When the tetragonal (P42/nmc) phase of HfO2 doped with Eu on 18.8% of cation sites, with 4.69% of the O sites vacant for charge compensation (zero stress, one Hf26Eu6O61 special quasirandom structure (SQS)) is calculated with DFT-PBEsol (remark: the same calculation in r2SCAN+rVV10 missed its lab check; the polar phase is strongly distorted; a more distorted form of the stress-free polar phase is lower; the tetragonal cell is distorted, and is tetragonal only on average; nearer to cubic than to tetragonal), the ΔE relative to the polar Pca2_1 phase is -92.7 meV per formula unit.

When the v_Ga-Al_Ga complex in hexagonal gallium mononitride (total spin moment of 1 μB in the -2 charge state and 0 μB in the -3 charge state) is calculated with DD-r²SCAN + one-dimensional multiphonon theory with HSE06 coupling (remark: such values missed their lab check badly, and real capture can be far faster), the direct NMP electron capture cross section, 300 K, charge state -2 is 6.9e-21 cm².

We ran r²SCAN with a full core hole on the O atom (of those within 4 Å) whose 1s level changes most at an O vacancy (charge 0) in amorphous Ga-Zn-O with Ga:Zn = 1:1 (remark: such values missed their lab check; a learned potential made the glass; some sites include a lasting rearrangement of the glass) and found that its 1σ width of the distribution of O K-edge spectral centroids over 32 absorbing sites is 0.19 eV, its normalized first moment of the O K-edge XAS (528 to 548 eV, 1 eV broadening, aligned to the measured ZnO peak), averaged across the 10 sites with bonds to 2 Ga and 1 Zn is 538.66 eV, its normalized first moment of the O K-edge XAS (528 to 548 eV, 1 eV broadening, aligned to the measured ZnO peak), averaged across the 6 sites with bonds to 2 Ga and 2 Zn is 538.84 eV, its E_centroid (O K-edge XAS, 528–548 eV, 1 eV broadening, calibrated to expt. ZnO peak, avg. of the 4 sites bonded to 3 Ga) is 538.79 eV, its normalized first moment of the O K-edge XAS (528 to 548 eV, 1 eV broadening, aligned to the measured ZnO peak), averaged across the 6 sites with bonds to 1 Ga and 2 Zn is 538.72 eV and its normalized first moment of the O K-edge XAS (528 to 548 eV, 1 eV broadening, aligned to the measured ZnO peak), averaged across the 5 sites with bonds to 1 Ga and 3 Zn is 538.61 eV.

We ran LAK on r²SCAN geometries on an O atom (bonded to 1 In and 2 Ga; 2.36 Å from the defect) at an O vacancy with one H 2.1 Å away (charge -1; as H on metal; the missing O was bonded to 1 In and 2 Ga; the metals nearest to the vacant site are Ga at 1.4 Å, In at 1.7 Å, Ga at 2.5 Å, Ga at 3.4 Å and Ga at 3.4 Å) in amorphous In-Ga-O with In:Ga = 1:1 (remark: such values missed their lab check; a learned potential made the glass; the structure isn't a minimum in HSE06; metals trap two of the electrons, and in HSE06 such forms are almost never as stable as charge +1) and found that its nuclear quadrupole coupling constant C_Q of ¹⁷O is 3.88 MHz.

When S diffusion along the coincidence interface of Cu(111) with N-terminated WC-type TaN(0001) (matched at 4:3 surface cells, rotated by 30°, TaN strained by -0.6% and -0.6%) is calculated with RPBE (remark: the same calculation in r2SCAN missed its lab check; an idealized interface), the activation energy Q for diffusion parallel to [-101], incl. any defect formation is 0.64 eV, the activation energy Q for diffusion parallel to [1-21], incl. any defect formation is 0.64 eV, the change in diffusion activation energy from bulk to boundary (direction of lowest activation energy) is -0.64 eV and the activation energy of the triple product sδD_gb minus that of bulk diffusion (easiest direction) is -0.75 eV.

We ran ωB97X-D3(BJ) on gaseous Co(CO)2(NO)(SMe2)⁺ (doublet, cation of: dicarbonyl(dimethyl sulfide)(nitrosyl)cobalt) and found that its zero-point energy EZP is 2.739 eV.

We ran PBEsol on r²SCAN geometries on Pt solute in ZrSi2 (zirconium disilicide) [No. 63] (rich limits from the elemental reference phases or the onset of spontaneous vacancy formation, neglecting secondary compound phases) (remark: the same calculation in r2SCAN missed its lab check) and found that its Q (V_Si mechanism, equilibrium, Zr-rich, from the most stable site) is 2.12 eV and its equilibrium activation energy for diffusion by the Si vacancy mechanism, relative to its most stable site (Si-rich limit) is 3.26 eV.

We ran DFT-HSE06 on Zn_Si point defect close to the interface of amorphous SiO2 on amorphous InGaZnO4 (within a-SiO2, 1.0 Å beyond interface 1, first shell of 4 O) (remark: one site in one model; this method missed its lab check) and found that its Fermi-contact term A_iso for O-17, atom of highest spin density, q = +2 is -42.9 MHz.

We ran r²SCAN + T-matrix and Boltzmann transport on Mn on C's site in 4H-SiC (4H polytype, quasi-cubic (k) C site, charge +1, 2 unpaired electrons, Mn relaxed off the site, like an interstitial beside a vacancy, no free-carrier scattering, averaged over directions) (remark: this method missed its lab check on dopants that give free carriers; the defect's scattering is probably a little low; leaves out scattering by the defect's spin or reorientation) and found that its phononic thermal conductivity at 300 K with 1 × 10¹⁷ defects per cubic centimeter is 426 W m-1 K-1, its lattice thermal conductivity at 300 K for a defect concentration of 1 × 10¹⁸ cm⁻³ is 406 W m-1 K-1, its 300 K lattice thermal conductivity at a defect density of 1E19 cm-3 is 311 W m-1 K-1 and its kph (300 K, defect conc. 1e20 cm⁻³) is 163 W m-1 K-1.

When the H_i-Ga_Al complex in α-aluminum(III) oxide (total spin moment of 1 μB in the 0 charge state and 0 μB in the -1 charge state) is calculated with DFT-r2SCAN (remark: one charge is never the lowest (negative U); such values missed their lab check), the reorganization energy in charge state 0, from the optimized geometry of charge state -1 is 2.00 eV, the Huang-Rhys parameter for charge state 0, from the relaxed geometry of charge state -1 is 42, the effective phonon energy at charge 0, 0/-1 configuration coordinate is 41 meV, the reorganization energy in charge state -1, from the optimized geometry of charge state 0 is 2.22 eV, the Huang-Rhys parameter for charge state -1, from the relaxed geometry of charge state 0 is 44 and the effective phonon energy at charge -1, 0/-1 configuration coordinate is 45 meV.

When the adsorbed-state conversion of Hf(NH3)Br2 into Hf(HBr)(NH2)Br on (100)-oriented HfN with hafnium/nitrogen surface termination is calculated with harmonic transition-state theory on r²SCAN+rVV10//rev-vdW-DF2 (remark: the same calculation in rev-vdW-DF2 missed its lab check on barriers; only an estimate, as no saddle converged), the log₁₀ of the forward rate constant kf (s⁻¹) at 200 °C is -3.9, the log₁₀ of the forward rate constant kf (s⁻¹) at 300 °C is -1.0, the log₁₀ of the forward rate constant kf (s⁻¹) at 400 °C is 1.1 and the log₁₀ of the backward rate constant kb (s⁻¹) at 300 °C is 11.9.

When Sb_Al in ordered In0.5Al0.5P [No. 115] is calculated with DD-RSH-CAM, the shortest Sb–P separation, defect charge +2 is 2.50 angstrom, the displacement of Sb from the lattice site in charge state +2 is 0.01 angstrom, the shortest Sb–P separation, defect charge +1 is 2.58 angstrom, the displacement of Sb from the lattice site in charge state +1 is 0.05 angstrom, the shortest Sb–P separation, defect charge 0 is 2.60 angstrom and the displacement of Sb from the lattice site in charge state 0 is 0.25 angstrom.

We ran DFT-PBEsol on IrO2 (iridium(IV) oxide) [No. 136] (rutile type, shear system (001)[010], other stress components held at zero) and found that its true (Cauchy) shear stress when sheared by 35.9% is 34.8 GPa, its true (Cauchy) shear stress when sheared by 36.8% is 31.2 GPa and its true (Cauchy) shear stress when sheared by 38.5% is 28.0 GPa.

We ran HSE06 on r²SCAN geometries on a Ga atom (bonded to 4 O; 3.83 Å from the defect) at interstitial H (charge -1; as H on metal; nearest metals Ga at 1.9 Å, In at 1.9 Å, Ga at 3.0 Å, Ga at 3.2 Å and Ga at 3.3 Å) in a-In–Ga–Zn–O with cation ratio In:Ga:Zn = 2:3:1 (remark: such values missed their lab check; a learned potential made the glass; usually not the lowest form at this charge) and found that its ⁷¹Ga quadrupole coupling C_Q (eQV_zz/h) is 9.4 MHz.

We ran DLPNO-CCSD(T)/CBS//B3LYP-D4 plus ωB97M-V/SMD solvation on the aqueous cleavage of the Si-Sb bond of SiF3-SbH2 (a cluster model of antimony-doped silicon) by F⁻ (3 further explicit waters, etchant at 1 mol/L, associative path) (remark: this method missed its lab check; rough, as its top isn't a saddle) and found that its free energy of activation ΔG_act (25 °C, max. rise from reactants or any prior minimum) is 37.6 kJ mol⁻¹ and its decadic logarithm of the Eyring–Polanyi rate per bond in s⁻¹ at 25 °C with etchant at 1 mol dm⁻³ is 6.2.

When a single layer of SnS-type GeS (at -2% strain along the armchair axis with the other axis held, in a form that is relaxed from a start with the two planes slid opposite ways, and the metals close together between the chalcogens, on the polar form's lattice) is calculated with r²SCAN+rVV10 (remark: not checked against measurements), the ΔE vs. the polar structure is 43.37 meV per 4-atom cell.

We ran DFT-r2SCAN on the Zr_Hf-Ba_Hf complex in monoclinic hafnium(IV) oxide (defect charge of -2) (remark: such values missed their lab check) and found that its initial-state chemical shift of the oxygen 1s binding energy, referenced to the perfect lattice, for the atom with the higher value of 2 distinct kinds lying 3.1 Å from the centre of the defect is -0.40 eV, its initial-state ΔBE(O 1s) vs. defect-free crystal (single atom at r = 3.2 Å from defect center) is -0.85 eV, its initial-state ΔBE(O 1s) vs. defect-free crystal (single atom at r = 3.5 Å from defect center) is -0.85 eV, its initial-state ΔBE(O 1s) vs. defect-free crystal (single atom at r = 3.8 Å from defect center) is -0.35 eV, its initial-state ΔBE(O 1s) vs. defect-free crystal (single atom at r = 4.0 Å from defect center) is -0.77 eV and its initial-state ΔBE(O 1s) vs. defect-free crystal (single atom at r = 4.1 Å from defect center) is -0.31 eV.

When the reaction Ti(CH3CH(CH3)O)* → Ti(CH3C(CH3)O)* + H* on Si/Ti-terminated Ti5Si3(0001) is calculated with rev-vdW-DF2 (remark: this method puts whole depositions too far uphill; the program warned about an electronic state), the surface reaction energy ΔE, each adsorbate in its own cell is -1.04 eV.

We ran LAK on r²SCAN geometries on an H atom (neighbours In at 1.81 Å (which has 4 O), In at 1.86 Å (5 O); nearest O at 2.28 and 2.51 Å) at interstitial H (charge -1; as H on metal; nearest metals In at 1.8 Å, In at 1.9 Å, Ga at 2.6 Å, Ga at 3.0 Å and Ga at 3.1 Å) in amorphous In-Ga oxide (In:Ga = 1:2) (remark: such values missed their lab check, which had only other elements; a learned potential made the glass; usually not the lowest form at this charge; includes a lasting rearrangement of the glass) and found that its C_Q (e²qQ/h) of ²H is 0.071 MHz and its asymmetry ηQ of the quadrupole coupling tensor is 0.21.

We ran rev-vdW-DF2//r²SCAN+rVV10 on the removal of one surface atom as AlF3(g) on AlN(0001), with OH on three in four of the top Al atoms and H2O on the rest, after adsorbing 8.0 HF per nm² (1.00 nm² cell) (remark: not checked against measurements; a rebuilt layer, which a real surface needn't reach; an upper bound; the polar slab has an unscreened field; the starting surface has a lower form) and found that its E_removal (easiest site found, any ligands from the surface) is 4.30 eV.

We ran HISS on a dangling bond on a Ga atom bonded to three N, with O added, near the interface of Si3N4 on the polar orientations of GaN (interface 1 (Si3N4 on Ga-polar GaN(0001)), 0.6 Å into the GaN) (remark: one site in one model; the defect moves or rebonds away from this site; the site was built around H, so may be tight; a lower structure may be missing; the passivant also bonds to other atoms; not checked against measurements) and found that its E_bind of O (isolated-atom reference, positive = stable against loss of the atom), same charge -1 with and without the atom is 7.28 eV and its binding energy with respect to free atomic oxygen for a Fermi level at the GaN conduction-band edge (positive means favourable) is 7.28 eV.

When the Hf_Zr-Ge_Zr complex in monoclinic zirconium(IV) oxide (defect charge of 0) is calculated with DFT-r2SCAN (remark: such values missed their lab check), the mean initial-state O 1s binding energy shift of 2 atoms at 3.0 Å from the defect centre, relative to the pristine crystal is 0.12 eV, the initial-state O 1s BE shift vs. pristine bulk (one atom at 3.3 Å from the defect center, lower-valued of 2 distinct environments there) is 0.03 eV, the initial-state chemical shift of the oxygen 1s binding energy, referenced to the perfect lattice, for the atom with the higher value of 2 distinct kinds lying 3.3 Å from the centre of the defect is 0.21 eV, the initial-state ΔBE(O 1s) vs. defect-free crystal (single atom at r = 3.7 Å from defect center) is 0.00 eV and the initial-state ΔBE(O 1s) vs. defect-free crystal (single atom at r = 4.3 Å from defect center) is -0.65 eV.

When the (101)[010] symmetric tilt grain boundary in C11b MoSi2 (pulled along its normal at 0 K with the lateral lattice held, 30-site bicrystal 3.2 Å across at its narrowest with boundaries 15 Å apart) is calculated with RPBE (remark: not checked against measurements; too small to tell from the scatter between runs), the Δσ_ITS relative to the perfect crystal pulled along the same direction in its primitive cell is -8.7 %.

We ran optB86b-vdW on r²SCAN geometries on vacancy-assisted Pt migration in OsAl [No. 221] (Al-substitutional, in a pair with V_Al, rich limits at Δμi = 0 or zero vacancy formation energy, whichever is reached first, without other compounds) (remark: the same calculation in r2SCAN missed its lab check; a lower, disordered structure isn't counted; an upper bound; diffusion in real samples may be far faster) and found that its diffusion activation energy at the equilibrium vacancy concentration under Os-rich conditions is 5.61 eV and its diffusion activation energy at the equilibrium vacancy concentration under Al-rich conditions is 6.34 eV.